Relaxed structures from a DFT study of a Ga vacancy near the interface of Al2SiO5 on GaN(0001)

They can include metastable forms and reference structures, such as a clean host or a free molecule. Learned potentials proposed many of the starting structures, and made any amorphous part.

A periodic cell (Al60Ga149H8N150O152Si30, charge +3), relaxed in HSE06:
549
Lattice="11.037 11.47 0 -11.92 11.47 0 0.5053 -0.5656 23.5528" pbc="T T T"
N 0.999 10.151 0.046
N -8.311 12.379 0.008
N 3.151 12.404 0.033
N 0.457 1.659 0.077
N -3.412 5.556 0.086
N -1.193 7.854 0.074
N -4.239 8.604 0.051
N 7.249 8.621 0.056
N -10.487 10.153 0.072
N -2.092 10.874 0.075
N 9.395 10.885 0.117
N 0.036 13.141 0.055
N 2.257 15.441 0.092
N -3.832 17.032 0.084
N -1.63 19.327 0.082
N 2.703 3.968 0.222
Ga 3.649 7.559 0.519
Ga -3.452 12.199 0.483
Ga 8.018 12.2 0.5
Ga -6.514 12.958 0.481
Ga 4.946 12.971 0.495
Ga -4.312 15.205 0.536
Ga 7.128 15.206 0.545
Ga -7.324 16.012 0.516
Ga 3.198 19.006 0.531
Ga 1.373 5.368 0.575
Ga -1.626 6.022 0.608
Ga -4.793 6.831 0.623
Ga -5.624 9.834 0.559
Ga 5.856 9.849 0.556
Ga -8.649 10.538 0.596
Ga 2.823 10.57 0.585
Ga -9.683 13.568 0.649
Ga -1.22 14.481 0.634
Ga 4.067 15.988 0.579
Ga 0.984 16.777 0.628
Ga -2.031 17.485 0.615
Ga -5.198 18.315 0.617
Ga -0.79 3.003 0.664
Ga 0.578 8.363 0.658
Ga -2.546 9.092 0.72
Ga -0.331 11.395 0.71
Ga 1.807 13.671 0.686
Ga 0.152 19.809 0.668
Ga -2.972 20.561 0.733
Ga -11.805 11.387 0.769
N -3.873 3.74 2.521
N -7.862 7.563 2.533
N 3.622 7.567 2.534
N -5.628 9.885 2.529
N 5.853 9.888 2.53
N -8.716 10.616 2.547
N -3.44 12.162 2.472
N 8.039 12.164 2.493
N -6.504 12.92 2.456
N 4.961 12.916 2.481
N -4.303 15.217 2.512
N -7.359 15.987 2.545
N -0.76 2.975 2.643
Ga 2.765 3.999 2.6
N 1.411 5.318 2.583
N -1.66 6.047 2.575
N -4.761 6.814 2.583
N 0.562 8.34 2.597
N -2.532 9.105 2.639
N 2.763 10.622 2.553
N -0.342 11.385 2.63
N -9.598 13.644 2.603
N 1.856 13.665 2.613
N -1.22 14.456 2.585
N 4.071 15.968 2.553
N 0.989 16.772 2.583
N -2.086 17.521 2.577
N -5.182 18.294 2.586
N 0.124 19.82 2.604
N -11.794 11.438 2.714
N -2.955 20.595 2.656
Ga 4.963 6.315 3.138
Ga -6.056 14.678 3.125
Ga -2.571 2.467 3.169
Ga -0.357 4.779 3.191
Ga -3.451 5.529 3.17
Ga -6.54 6.288 3.165
Ga 1.893 7.087 3.208
Ga -1.211 7.83 3.222
Ga -4.326 8.596 3.199
Ga 7.17 8.614 3.193
Ga -7.395 9.338 3.177
Ga 4.087 9.356 3.167
Ga 1.008 10.133 3.224
Ga -2.123 10.903 3.215
Ga 9.367 10.921 3.242
Ga -5.192 11.655 3.165
Ga 6.276 11.664 3.168
Ga -8.23 12.372 3.243
Ga 3.206 12.402 3.19
Ga 0.094 13.177 3.24
Ga -2.99 13.935 3.155
Ga 5.388 14.699 3.155
Ga 2.31 15.471 3.188
Ga -0.769 16.241 3.207
Ga -3.858 17.001 3.17
Ga 1.446 18.537 3.23
Ga -1.636 19.296 3.236
Ga 0.602 1.752 3.31
Ga -10.453 10.124 3.25
N -2.569 2.458 5.133
N -3.461 5.519 5.135
N -6.541 6.275 5.128
N 4.941 6.298 5.115
N -7.402 9.318 5.143
N 4.07 9.342 5.14
N -5.163 11.649 5.131
N 6.281 11.651 5.135
N -8.209 12.331 5.113
N -2.972 13.924 5.118
N -6.056 14.676 5.099
N 5.381 14.691 5.118
N 2.296 15.455 5.15
N -3.873 16.993 5.138
N -0.387 4.77 5.151
N 1.872 7.064 5.166
N -1.212 7.834 5.177
N -4.321 8.589 5.156
N 7.167 8.615 5.152
N -10.482 10.131 5.204
N 0.997 10.132 5.175
N -2.098 10.888 5.165
N 9.4 10.93 5.195
N 3.191 12.396 5.153
N 0.104 13.166 5.189
N -0.778 16.231 5.155
N 1.421 18.53 5.179
N -1.65 19.308 5.185
N 0.665 1.809 5.413
Ga -6.56 12.882 5.741
Ga -0.908 3.043 5.841
Ga -1.748 6.081 5.777
Ga -4.8 6.806 5.762
Ga 6.757 6.836 5.757
Ga -7.84 7.554 5.786
Ga 3.646 7.583 5.807
Ga 0.527 8.401 5.827
Ga -2.567 9.114 5.79
Ga 8.941 9.113 5.796
Ga -5.655 9.867 5.767
Ga 5.825 9.873 5.787
Ga 2.76 10.626 5.819
Ga -8.694 10.652 5.776
Ga -0.344 11.393 5.826
Ga -3.42 12.153 5.781
Ga 8.029 12.152 5.811
Ga 4.944 12.922 5.779
Ga 1.872 13.679 5.808
Ga -1.215 14.448 5.781
Ga -4.257 15.188 5.755
Ga 7.117 15.208 5.768
Ga 4.056 15.973 5.767
Ga -7.058 16.051 5.841
Ga 0.989 16.738 5.789
Ga -2.091 17.51 5.772
Ga 0.123 19.808 5.83
Ga 0.126 -0.129 5.898
Ga 1.15 5.508 5.893
N 1.673 2.527 6.054
N 1.832 2.411 7.3
N 4.476 4.48 7.682
N 1.38 5.308 7.737
N -1.676 6.043 7.713
N -4.794 6.795 7.714
N 6.678 6.776 7.703
N -7.85 7.536 7.737
N 3.627 7.553 7.74
N -2.561 9.095 7.745
N 8.903 9.072 7.746
N -5.668 9.865 7.735
N 5.809 9.856 7.739
N -3.412 12.158 7.735
N -6.536 12.924 7.715
N 4.925 12.923 7.726
N -1.233 14.443 7.731
N -4.339 15.191 7.707
N 7.118 15.205 7.718
N 4.041 15.971 7.721
N 0.979 16.735 7.736
N -2.105 17.499 7.714
N -0.884 2.997 7.758
N 0.551 8.363 7.773
N -8.755 10.582 7.775
N 2.737 10.607 7.783
N 11.08 11.316 7.831
N -0.357 11.372 7.79
N 8.031 12.146 7.756
N 1.854 13.667 7.777
N 0.113 19.817 7.784
Ga 2.71 4.046 8.293
Ga -3.464 5.531 8.315
Ga -5.157 11.638 8.337
Ga -3.875 16.993 8.304
Ga 0.323 1.634 8.393
Ga -0.402 4.762 8.399
Ga 4.93 6.296 8.413
Ga 1.875 7.104 8.415
Ga -1.226 7.831 8.369
Ga -4.336 8.572 8.357
Ga 7.13 8.566 8.361
Ga -7.402 9.263 8.423
Ga 4.058 9.333 8.432
Ga -2.125 10.864 8.427
Ga 6.244 11.655 8.352
Ga 3.184 12.389 8.414
Ga 0.074 13.167 8.394
Ga -2.981 13.939 8.378
Ga 8.4 13.936 8.406
Ga -6.089 14.685 8.381
Ga 5.343 14.71 8.37
Ga 2.293 15.467 8.393
Ga -0.777 16.222 8.357
Ga 4.488 17.73 8.402
Ga 1.431 18.507 8.39
Ga -1.661 19.28 8.363
Ga -10.505 10.103 8.501
Ga 0.981 10.149 8.481
Ga 9.289 10.827 8.451
Ga -8.043 12.135 8.498
N 2.709 3.962 10.246
N -3.42 5.535 10.233
N -3.864 17.005 10.223
N 0.479 1.681 10.312
N -0.337 4.743 10.314
N 4.914 6.233 10.346
N 1.878 7.036 10.322
N -1.182 7.802 10.298
N 7.115 8.549 10.292
N -4.351 8.559 10.294
N -5.22 11.689 10.256
N 6.246 11.683 10.27
N -2.985 13.955 10.332
N -6.122 14.724 10.304
N 5.354 14.726 10.313
N -0.768 16.216 10.303
N 1.436 18.512 10.318
N -1.635 19.273 10.296
N -2.559 2.476 10.351
N -7.421 9.284 10.374
N 4.052 9.281 10.378
N 9.28 10.841 10.418
N -2.18 10.851 10.401
N -8.286 12.365 10.364
N 3.182 12.373 10.382
N 0.049 13.155 10.353
N 2.283 15.467 10.36
N 4.484 17.715 10.358
N -10.517 10.159 10.495
N 0.965 10.159 10.488
Ga 2.26 2.18 10.85
Ga -3.91 3.791 10.874
Ga 1.408 5.282 10.947
Ga -1.675 6.041 10.87
Ga -4.777 6.769 10.892
Ga 6.704 6.76 10.888
Ga -5.645 9.869 10.902
Ga 5.824 9.87 10.903
Ga 4.944 12.928 10.948
Ga 1.832 13.667 10.891
Ga -4.326 15.258 10.861
Ga -2.103 17.496 10.851
Ga -0.813 2.995 10.99
Ga 4.472 4.484 11.023
Ga 0.563 8.317 10.957
Ga -2.586 9.014 11.001
Ga 8.881 8.993 11.01
Ga -3.487 12.178 10.967
Ga 7.965 12.166 10.986
Ga -6.502 12.928 10.962
Ga -1.228 14.47 10.983
Ga 0.974 16.758 10.967
Ga 0.116 19.767 10.95
Ga 3.622 7.513 11.116
Ga -8.691 10.539 11.139
Ga 2.801 10.584 11.123
Ga -0.446 11.405 11.054
Ga 11.018 11.382 11.054
Ga 4.037 15.965 11.054
Ga 3.177 18.967 11.112
H -2.474 8.632 12.478
H -2.939 20.09 12.49
O 6.023 10.341 12.603
O -5.475 10.368 12.598
O 2.22 2.067 12.697
O -3.919 3.822 12.715
O -1.696 5.659 12.697
O -4.633 6.4 12.672
O 1.779 13.556 12.746
O -4.367 15.295 12.701
O -2.142 17.133 12.689
O -5.084 17.869 12.665
O 0.5 19.654 12.745
O 1.171 5.428 12.836
O 0.957 8.157 12.754
O 7.895 12.55 12.842
O -3.585 12.556 12.827
O -6.475 13.292 12.797
O 5.005 13.284 12.802
O -0.403 0.377 12.885
O -0.375 3.145 12.865
O 4.106 4.147 12.876
O 3.547 7.037 12.874
O -8.182 10.437 12.882
O 3.296 10.414 12.881
O -0.846 11.847 12.897
O -0.826 14.625 12.878
O 3.704 15.62 12.92
O 0.723 16.918 12.861
O 3.103 18.531 12.884
Al -4.811 13.731 13.427
Al 6.658 13.725 13.43
Al 0.61 1.766 13.51
Al -0.355 4.818 13.495
Al -3.293 5.423 13.52
Al 0.164 13.247 13.521
Al -0.801 16.297 13.497
Al -3.734 16.898 13.509
Al -8.077 13.698 13.593
Al 3.41 13.701 13.609
Al 2.128 6.642 13.777
Al 1.709 18.094 13.804
Al 9.051 11.646 13.894
Al -2.426 11.653 13.885
O -3.343 10.089 13.992
O 8.139 10.083 14.013
Si -5.028 10.08 14.084
Si 6.452 10.068 14.094
Si 0.543 8.806 14.182
Si 0.101 20.272 14.181
Al -5.13 7.037 14.274
Al 6.341 7.033 14.271
Si 4.25 4.757 14.415
O -0.996 8.872 14.447
O -10.149 10.183 14.44
O 1.33 10.184 14.437
Si -8.621 10.786 14.381
Si 2.865 10.781 14.376
Si 3.837 16.219 14.452
O -1.436 20.337 14.465
O -3.359 7.027 14.615
O -5.54 8.647 14.587
O 5.933 8.638 14.603
O 3.003 12.348 14.63
O -8.493 12.357 14.622
O -3.808 18.493 14.609
O 5.541 5.58 14.798
Al -2.652 8.629 14.841
O 5.121 17.059 14.828
O -2.684 4.468 14.868
Al 8.829 8.618 14.852
O -3.137 15.944 14.862
O 2.934 5.503 15.082
O 1.145 7.525 15.069
O -4.81 13.883 15.092
O 6.687 13.867 15.098
O -7.848 14.716 15.107
O 3.653 14.708 15.138
O 2.515 16.969 15.106
O 0.71 18.994 15.069
O 0.795 1.726 15.176
O -5.442 11.183 15.154
O 6.039 11.175 15.158
O 0.334 13.192 15.191
O -0.269 5.241 15.261
O -0.721 16.717 15.269
O -2.214 12.237 15.455
O 9.299 12.226 15.462
O -7.923 10.287 15.832
O 3.555 10.276 15.834
Si -1.693 4.756 16.035
Si -2.148 16.228 16.032
Al 0.1 6.759 16.435
O -2.865 9.24 16.404
O 8.613 9.216 16.42
Al -0.336 18.226 16.439
Al 1.082 0.846 16.572
Al -6.299 11.099 16.645
Al 5.175 11.094 16.645
Al 0.648 12.316 16.58
Si -5.237 13.913 16.589
Si 6.249 13.906 16.592
Al -8.278 13.879 16.743
O -6.606 12.997 16.834
O 4.884 12.987 16.845
Al 3.21 13.875 16.762
O -1.357 3.388 16.883
O -1.766 6.121 16.947
O -10.698 10.6 16.881
O 0.787 10.597 16.881
O -1.813 14.846 16.861
O 1.77 3.512 16.978
Al 2.775 5.045 16.956
Al -2.422 12.828 17.009
Al 9.061 12.806 17.017
O 1.335 14.981 16.978
Al 2.341 16.512 16.979
O -2.222 17.587 16.952
O -5.307 15.358 17.245
O 6.171 15.355 17.237
O -9.213 12.463 17.294
O 2.272 12.458 17.302
O 1.47 6.187 17.413
O -0.305 8.168 17.382
Al -8.813 10.647 17.384
Al 2.666 10.642 17.384
O 1.031 17.658 17.423
O -0.746 19.636 17.386
O -4.136 13.086 17.541
O 7.357 13.085 17.544
Al 0.241 3.248 17.724
O 4.014 3.897 17.731
O 3.9 6.622 17.691
O 6.713 6.784 17.75
Al -0.205 14.718 17.701
O 3.456 18.077 17.705
O -4.763 6.774 17.755
Si -3.324 9.704 17.824
Si 8.151 9.695 17.834
O -4.936 10.137 17.765
O 6.544 10.134 17.768
O 3.575 15.358 17.754
O -0.165 1.393 17.882
O -0.607 12.865 17.877
Si 0.406 9.435 17.965
Si -0.032 20.904 17.965
Al -3.037 6.738 18.224
O -9.44 9.062 18.181
O 2.034 9.058 18.192
O -7.256 10.807 18.202
O 4.222 10.799 18.204
O -2.54 11.191 18.22
O 8.944 11.183 18.224
Al -3.482 18.208 18.229
Al 2.419 7.329 18.439
Si -6.155 6.894 18.536
Si 5.321 6.907 18.528
Al 1.979 18.801 18.451
Al -6.366 15.556 18.601
Al 5.124 15.553 18.606
O -3.019 8.447 18.807
O 8.452 8.445 18.829
O -0.137 4.081 19.208
Al -6.034 10.055 19.209
Al 5.45 10.067 19.215
O -0.22 10.201 19.203
Al -1.159 11.622 19.242
O -0.597 15.579 19.158
O -0.652 21.672 19.208
O -2.619 5.316 19.265
O -6.511 8.302 19.283
O 4.971 8.306 19.297
Al 10.323 11.616 19.25
O -3.08 16.791 19.275
Al -4.379 13.207 19.397
Al 7.104 13.201 19.398
O -2.309 2.547 19.485
O -2.754 14.025 19.465
O 5.375 5.59 19.558
O 4.938 17.052 19.564
Si -1.707 4.091 19.674
O -5.741 14.285 19.664
O 5.766 14.29 19.657
Si -2.147 15.571 19.661
O 2.085 6.926 20.038
O -4.812 11.557 19.979
O 6.664 11.552 19.972
O 1.63 18.452 20.058
O -0.783 0.907 20.904
O -1.221 12.376 20.893
O -6.124 10.021 21.073
O 5.352 10.035 21.083
O -1.356 3.827 21.309
O -2.083 7.295 21.316
O -3.436 9.838 21.347
O -10.162 11.11 21.332
O 1.32 11.1 21.309
O -4.247 13.465 21.344
O 0.985 14.048 21.316
O -1.782 15.298 21.29
O 1.884 16.208 21.32
O -2.521 18.777 21.324
O 1.433 2.576 21.372
O 2.33 4.735 21.4
O -5.125 7.49 21.357
O 6.362 7.507 21.358
O -8.552 9.046 21.404
O 2.919 9.01 21.378
O 8.046 9.863 21.362
O 7.223 13.439 21.363
O 4.173 14.1 21.427
Al -2.041 2.149 21.532
Al -5.816 5.871 21.509
Al 5.677 5.888 21.482
O 0.311 6.04 21.496
Si 2.418 6.376 21.501
O 4.056 6.682 21.526
Al -6.867 8.434 21.529
Al 4.617 8.442 21.517
O 0.235 8.653 21.466
Si -4.716 10.789 21.471
Si 6.76 10.808 21.48
Al -2.468 13.622 21.514
O -7.308 14.153 21.483
Si -5.661 14.422 21.503
Si 5.803 14.41 21.516
O -5.215 15.965 21.513
O 6.261 15.951 21.514
O -0.133 17.517 21.494
Si 1.967 17.838 21.501
O 3.606 18.152 21.515
O -0.212 20.139 21.483
Al 0.455 4.238 21.57
Al 0.031 15.714 21.578
Al -3.548 8.126 21.7
Al 7.941 8.148 21.7
Al 0.403 12.467 21.748
Al 0.826 0.991 21.765
Si -9.958 9.602 21.844
Si 1.523 9.596 21.821
Al 2.613 14.689 21.797
Al 3.048 3.221 21.871
Si -0.6 7.323 21.868
Si -1.036 18.799 21.877
H -7.856 11.789 22.543
H -2.952 5.001 22.62
H -1.583 10.228 22.611
H 3.606 11.845 22.567
H -3.36 16.481 22.617
H 9.935 10.241 22.653
N -4.73 11.126 23.245
N 6.743 11.134 23.261
N -2.001 1.938 23.445
N 2.319 6.558 23.384
N -2.437 13.405 23.42
N -5.57 14.158 23.417
N 5.877 14.164 23.428
N 1.875 18.004 23.382
N 0.196 4.175 23.532
N -6.006 5.716 23.536
N 5.493 5.744 23.535
N -6.837 8.737 23.499
N 4.638 8.755 23.497
N -0.222 15.651 23.521
